DFT-HSE06 run on monoclinic In3GaAl4As8 (space group Pm, monoclinic) finished: formation enthalpy = -0.49 eV per atom
PBEsol+DMFT run on rhombohedral Mn4Co3 (space group R-3, rhombohedral) finished: maximum dynamically screened moment of a d shell in the paramagnetic state = 3.287 μB, max. instantaneous d moment = 3.508 μB
DFT-PBEsol run on orthorhombic PbSnTeS (space group Pmmm, orthorhombic) finished: Voigt–Reuss–Hill shear modulus = 29.18 GPa, VRH-averaged elastic modulus E = 73.85 GPa, maximum zone-centre vibrational frequency of the computational cell = 122.4 cm^-1, VRH Poisson's ratio = 0.266, polycrystalline P-wave velocity = 3.610 km s⁻¹, v_t (polycrystal) = 2.040 km s⁻¹
DFT-PBEsol run on hexagonal Fe7Co (11-20) (space group P-6m2, hexagonal), 4.9 Å film (remark: doubtful) finished: calculated electronic band gap = 0.00 eV
MACE-MPA-0 (machine-learned potential) run on orthorhombic CuPSe (001) (space group Pnma, orthorhombic), 8.0 Å film finished: γ_surf = 0.78 J/m2
DFT-r2SCAN run on monoclinic Sr2WO5 (space group C2, monoclinic) finished: Voigt–Reuss–Hill shear modulus = 22.48 GPa, VRH-averaged elastic modulus E = 60.29 GPa, VRH Poisson's ratio = 0.341, polycrystalline P-wave velocity = 4.218 km s⁻¹, v_t (polycrystal) = 2.073 km s⁻¹, Debye temperature Θ_D from the average sound velocity = 267.4 K
r2SCAN-L run on trigonal ScTeI (space group P3m1, trigonal), two-dimensional crystal, 1 layer (remark: doubtful) finished: IP = 5.22 eV
DFT-r2SCAN run on hexagonal zinc telluride (space group P6422, hexagonal), cadmium atom occupying a zinc lattice site, 1 in 12 finished: calculated maximum bandgap in the neighbourhood of the Fermi energy = 0.913 eV, calculated energy separation between the highest filled and lowest empty states = 0.913 eV; vs observed: undoped ZnTe (sphalerite, F-43m): band gap = 2.25 eV (at Γ)
DFT-r2SCAN run on rhombohedral BaCu2Al (10-10) (space group R-3m, rhombohedral), 12.3 Å film finished: mean NN distance = 2.612 angstrom, film thickness (nucleus to nucleus) = 11.42 angstrom, minimum distance between any two atoms = 2.375 angstrom
DFT-PBEsol run on tetragonal Li2HgSiSe4 (100) (space group I-42m, tetragonal), 8.6 Å film finished: electron affinity = 4.26 eV
PET-OMat-S (machine-learned potential) run on monoclinic CaPtAl4 (space group P21/m, monoclinic), indium atom occupying an aluminum lattice site (4-fold site), 1 in 16 finished: substitutional energy = 0.74 eV
DFT-r2SCAN run on tetragonal MgInAlTe4 (space group I-4, tetragonal) finished: length of lattice vector a = 6.236 angstrom, unit cell dimension c = 12.34 angstrom